## H/Si(001)-(2×1), reaction H* + H* → H2(g) (recombinative desorption; both atoms leave one Ge atom) with both atoms from the first of two neighbouring top atoms that aren't dimerised (GeH-H and GeH-H), surface cell area 2.36 nm²
r²SCAN+rVV10 results
remark: this method missed its lab check on barriers
E_act: 1.67 eV
ΔE‡_rev (adsorbed products): 0.52 eV

## Si0.5Ge0.5(100)-(2×1) surface, each dimer atom capped by one H, etch step H2O2(g) → H2O (near the surface, with no covalent bond to it) + O (on its neighbour Si and the site's own Ge), with the surface's Si-Ge (the named bond) parted (the first reaction of H2O2 near the Ge-Si dimer bond of (*Ge)2(*SiH)GeH), surface unit cell of 1.22 nm²
rev-vdW-DF2//r²SCAN+rVV10 results
remark: r2SCAN+rVV10 missed its lab check on barriers; another bond may react more easily; one random arrangement of the alloy
ΔE‡ relative to the adsorbed state: 0.54 eV
E_TS − E_separated reactants: 0.32 eV
reverse activation barrier, E_a,rev: 4.82 eV
highest overall barrier between any state and a later state on the energy profile: 0.54 eV

## clean Cu(111) surface, reaction SiH2(NEt2)2 → SiH(NEt2)2* + H* (SiH2(NEt2)2 = bis(diethylamino)silane), 1.48 nm² surface unit cell
r²SCAN+rVV10 results
remark: this method missed its lab check on barriers
ΔE‡ (from the adsorbed state): 0.08 eV
energy of the transition state with respect to the separated reactants: -1.71 eV

## methylated amorphous SiO2 as a model for SiOCH, with 2.8 Si–CH3 nm⁻² and 1.4 OH nm⁻², reaction MoOF4 → MoOF3* + F* (opening one of the surface's Si-O bonds), 1.45 nm² surface unit cell
ωB97M-V//r²SCAN+rVV10 results
remark: r2SCAN+rVV10 missed its lab check on barriers; a higher saddle may lie on the way; one patch of a glass that a learned potential made; the slab may have a lower form
ΔE‡ (from the adsorbed state): 1.10 eV
energy of the transition state with respect to the separated reactants: 0.20 eV

## β-Si3N4(0001) with 6.0 NH2 and 6.0 NH per nm², etch step (*N)2GeF2 + HF(g) + H2O(g) → (*N)GeF3···*NH + H2O(g) (HF adding across the Ge-N back bond, with H2O as the proton's relay; once the site has reacted with 1 HF; Ge in place of the reacting Si atom; the site also has a dative bond to *NH2), 1.50 nm² cell
RPBE//r²SCAN+rVV10 results
remark: r2SCAN+rVV10 missed its lab check on barriers; a lower adsorbed state, with the proton already passed, may exist
intrinsic activation barrier (referenced to the adsorbed reactants): 1.16 eV

## fluorinated β-Ga2O3(010), with 11.6 F per nm², ligand transfer F* + AlCl(CH3)2 → Cl* + AlF(CH3)2, which hands Cl to a top Ga atom (originally bonded to 3 F and 2 O; already with 1 Cl in place of as many F), 1.37 nm² cell
r²SCAN+rVV10 results
remark: this method missed its lab check on barriers; a higher saddle may lie on the way; the surface is metastable, as it has a lower form
ΔE‡ relative to the adsorbed state: 0.49 eV
E_TS − E_separated reactants: -1.67 eV

## Nb(110) with a terrace Cl coverage of 0.8 nm⁻², etch step *NbCl3 + *Cl → NbCl4(g) (the Nb is an adatom, and takes Cl from the terrace), surface unit cell of 1.23 nm²
r²SCAN+rVV10 results
remark: not checked against measurements; a higher saddle may lie on the way
E_act: 0.44 eV
barrier for the reverse step, starting from the adsorbed products: 0.05 eV

## Ge(110) surface with each topmost Ge atom bonded to one H atom, etch step (*Ge)(*GeH)2GeH + NH3(g) → (*Ge)(*GeH)GeH(NH2) + *GeH2 (NH3 breaking the Ge-Ge chain bond), 1.36 nm² supercell
r²SCAN+rVV10 results
remark: this method missed its lab check on barriers
intrinsic activation barrier (referenced to the adsorbed reactants): 1.89 eV
energy of the transition state with respect to the infinitely separated reactants: 1.72 eV
reverse activation barrier: 0.53 eV
overall barrier height (largest energy of any state relative to any preceding state): 1.89 eV

## Cu2O(100) with 5.6 bridging OH per nm² (a model of copper's native oxide), reaction C2H5O* → C2H4 + OH* at a full inhibitor layer of ethanol (bound by EtOH + OH* → C2H5O* + H2O; 5.6 per nm²), 1.43 nm² cell
optB88-vdW//r²SCAN+rVV10 results
remark: r2SCAN+rVV10 missed its lab check on layers' densities and losses
ΔE‡: 2.49 eV
energy change of reaction, with the products still adsorbed: 0.58 eV
reaction energy with products at infinite separation: 0.93 eV
desorption energy of the gaseous by-product: 0.35 eV

## a-HfO2 with an OH site density of 6.7 sites/nm², reaction O-H* + Mo(C6H6)2 → O-Mo(C6H6)(C6H6·H)*, 1.19 nm² surface unit cell
ωB97M-V//r²SCAN+rVV10 results
remark: r2SCAN+rVV10 missed its lab check on barriers; a lower path may exist; one patch of a glass that a learned potential made
ΔE‡ (from the adsorbed state): 2.13 eV

## Ru(0001) with a terrace F coverage of 1.0 nm⁻², etch step *RuOF2 + *F → RuOF3(g) (the Ru is an adatom, and takes F from the terrace), surface unit cell of 1.01 nm²
rev-vdW-DF2//r²SCAN+rVV10 results
remark: not checked against measurements; a structure isn't fully relaxed; its electronic state is in doubt
E_act: 0.57 eV
E_a,reverse relative to an intermediate: 0.15 eV

## AlN(10-10) with NH2 on every surface Al and H on every surface N, one per atom, reaction N-AlEt2* + H → N-AlEt* + C2H6 (ligand's removal by a hydrogen atom; following N-H* + AlEt3 → N-AlEt2* + C2H6; the grafted Al is bonded to one N and one NH2 of the surface), surface cell area 0.93 nm²
HSE06-D3(BJ)//r²SCAN+rVV10 results
remark: not checked against measurements
transition-state energy relative to the adsorbed state: 0.65 eV
E_TS − E(separated reactants): 0.61 eV
ΔE‡_rev (adsorbed products): 2.16 eV
overall activation energy, largest rise from any state to a later one, with desorption included: 0.65 eV